{"compound": "atomic chlorine overlayer on the Si/Ti-terminated (131) surface of C54-phase TiSi2 (a < b < c setting)", "system": "A = 1.11 nm²", "method": "RPBE//rev-vdW-DF2", "remark": "not checked against measurements", "mean formation energy per adsorbate (0.9 per nm², against Cl2(g)) [eV]": -2.57, "mean formation energy per adsorbate (3.6 per nm², against Cl2(g)) [eV]": -2.30, "mean formation energy per adsorbate (5.4 per nm², against Cl2(g)) [eV]": -2.10, "mean formation energy per adsorbate (9.0 per nm², against Cl2(g)) [eV]": -1.58, "mean formation energy per adsorbate (10.0 per nm², against Cl2(g)) [eV]": -1.44}
{"compound": "acetylacetonate (acac) adlayer on Mo(110)", "system": "1.75 nm² cell, acac: acetylacetonate", "method": "RPBE//rev-vdW-DF2", "remark": "not checked against measurements", "mean formation energy per adsorbate (0.6 per nm², against CH4(g), H2O(g) and H2(g)) [eV]": 4.79, "mean formation energy per adsorbate (1.1 per nm², against CH4(g), H2O(g) and H2(g)) [eV]": 4.80, "mean formation energy per adsorbate (1.7 per nm², against CH4(g), H2O(g) and H2(g)) [eV]": 4.85, "mean formation energy per adsorbate (2.3 per nm², against CH4(g), H2O(g) and H2(g)) [eV]": 4.97, "mean formation energy per adsorbate (2.9 per nm², against CH4(g), H2O(g) and H2(g)) [eV]": 5.13}
{"compound": "adlayer of PtCp on Pt(111)", "system": "A = 1.29 nm²", "method": "optB88-vdW//rev-vdW-DF2", "remark": "not checked against measurements; lies above a mixture of thinner and denser layers in rev-vdW-DF2", "mean formation energy per adsorbate (1.6 per nm², against Pt(s), CH4(g) and H2(g)) [eV]": 5.16, "mean formation energy per adsorbate (2.3 per nm², against Pt(s), CH4(g) and H2(g)) [eV]": 5.15, "mean formation energy per adsorbate (3.9 per nm², against Pt(s), CH4(g) and H2(g)) [eV]": 5.55}
{"compound": "nickel (111) surface with adsorbed SiCl", "system": "A = 0.85 nm²", "method": "r2SCAN+rVV10//rev-vdW-DF2", "remark": "not checked against measurements; at best metastable in rev-vdW-DF2; a forced packing, past saturation", "mean formation energy per adsorbate (13.0 per nm², against SiH4(g), HCl(g) and H2(g)) [eV]": -1.00}